Computed values

Q: What does DFT-r2SCAN give for InTe2 (No. 164)?
A: The magnetic moment is 0.00 μB per atom.

Task: estimate the r²SCAN+rVV10 result for a neutral Ag vacancy in Ag2InBSe4 (I-4).
Answer: total magnetic moment difference (cell with one vacancy minus perfect cell) 0.00 μB

Task: estimate the DFT-r2SCAN result for the (10-11) surface of La2Zn12Al5 (R-3m) (remark: on (10−11), C next to La, O to Al and La).
Answer: EFS(CO2 dissociation, adjacent fragments, r²SCAN) -0.95 eV

Q: What does r²SCAN+rVV10 give for the (141) surface of InK3As2 (No. 72) (remark: perhaps lowered by a distortion)?
A: The E_surf is 0.37 J m-2.

Q: What does DFT-r2SCAN give for a neutral missing tellurium atom in MgLi2GeTe4 (No. 121)?
A: The total magnetic moment difference (cell with one vacancy minus perfect cell) is 0.00 μB.

Task: estimate the DFT-r2SCAN result for Na2Y2P2O12S (No. 9).
Answer: clamped-ion permittivity ε∞ computed with the r2SCAN functional 2.50

Q: What does DFT-r2SCAN give for the (001) surface of Zr2Hf2N3 (No. 12)?
A: The E_surf is 2.04 J m-2.

Q: What does r²SCAN+D4 give for BiSb3Te6 (No. 166)?
A: The magnetic moment is 0.00 μB per atom.

Task: estimate the DFT-r2SCAN result for the (100) surface of Mn5Mg4Te3O18 (No. 2) (remark: may be polar).
Answer: E_surf 0.96 J m-2

Task: estimate the DFT-r2SCAN result for the (114) surface of Cu4Y3Si4 (No. 71).
Answer: work function φ 3.89 eV

Task: estimate the DFT-r2SCAN result for Sn3Fe2Mn (No. 65).
Answer: minimum site-exchange energy of two unlike atoms 0.14 eV

Q: What does DFT-r2SCAN give for Cu3NbO4 (I-42m)?
A: The magnetic moment is 0.00 μB per atom.

Task: estimate the DFT-r2SCAN result for the (11-20) surface of PrPdIn (P-62m).
Answer: E_surf 1.13 J m-2

Task: estimate the DFT-r2SCAN result for Tb5Sb4Te (No. 71).
Answer: density 7.83 g cm⁻³, energy above the lowest-energy combination of other phases 2 meV per atom and DOS at the Fermi level 0.21 per eV per atom

Task: estimate the r²SCAN+rVV10 result for Ho4Ba3O9 (No. 155).
Answer: G 54 GPa and Young's modulus (Y) 141 GPa

Task: estimate the r²SCAN with the RPA's correction result for a neutral missing copper atom in sulvanite (VCu3S4).
Answer: RPA-corrected copper vacancy formation energy 1.55 eV

Task: estimate the DFT-r2SCAN result for V2TbK2RbO8 (No. 164).
Answer: G 30 GPa and Young's modulus (Y) 74 GPa

Task: estimate the a hydrogen-like model (on r²SCAN's band mass) result for Y on Ba's site in BaGe2O5 (Cmce) (remark: a hydrogen-like estimate).
Answer: depth of the defect donor level from the conduction band edge (HSE06 hybrid functional) 0.02 eV and ionisation energy of the defect's deepest level with respect to the nearer band edge (HSE06) 0.02 eV

Task: estimate the DFT-HSE06 result for Cd2HgMgSe4 (No. 121).
Answer: calculated direct gap Eg^dir 1.55 eV, density 5.59 g cm⁻³ and energy above the lowest-energy combination of other phases 6 meV per atom

Task: estimate the r²SCAN+rVV10 result for the (0001) surface of TeSe2 (No. 166).
Answer: ionization energy 5.70 eV

Task: estimate the G0W0 with spin-orbit coupling result for AlZn2AgSe4 (No. 121).
Answer: calculated Eg 2.44 eV

Q: What does r²SCAN+rVV10 give for VCu3Te3Se (No. 160)?
A: The energy separation to the next conduction band at the CBM is 0.31 eV, the smallest energy separation to the next band among states near the valence band maximum is 0.14 eV, the effective hole mass mh* along the direction of smallest mass is 0.39 m_e, the maximum eigenvalue of the hole effective-mass tensor is 0.72 m_e, the absolute VBM offset between spin channels is 0.00 eV and the VB1–VB2 splitting at the VBM is 0.19 eV.

Task: estimate the r²SCAN+rVV10 result for Ru2KSb2 (No. 139).
Answer: density 6.90 g cm⁻³, energy above the lowest-energy combination of other phases 132 meV per atom, crystal binding energy relative to isolated atoms 4.16 eV atom⁻¹ and DOS at the Fermi level 0.48 per eV per atom

Task: estimate the r²SCAN+rVV10 result for AlGaBaSe4 (No. 125).
Answer: volume 28.6 Å^3/atom